First-principles data

Task: estimate the r2SCAN+rVV10 result for Fm-3m K2Se(111) grown on P-3m1 BaMg2Sb2(0001).
Answer: ideal work of separation 0.48 J/m^2, minimum atom–atom distance between film and substrate 2.60 Å and interfacial dipole -2.38 eV

Task: estimate the r2SCAN+rVV10 result for Pnma GeS(001) on P-4m2 CdZnTe2(100) [zincblende (110)].
Answer: ideal work of separation 0.21 J/m^2, minimum atom–atom distance between film and substrate 2.78 Å and interfacial dipole -0.12 eV

Task: estimate the r2SCAN+rVV10 result for P63/mmc Pt2Si3(10-10) on Fm-3m MgS(100) (remark: this method failed a lab check: work of separation).
Answer: ideal work of separation 0.66 J/m^2

Task: estimate the r2SCAN+rVV10 result for P-1 In4Sn3O12(001) on P42/nmc ZrO2(100).
Answer: ideal work of separation 1.81 J/m^2, minimum atom–atom distance between film and substrate 2.03 Å and interfacial dipole 0.53 eV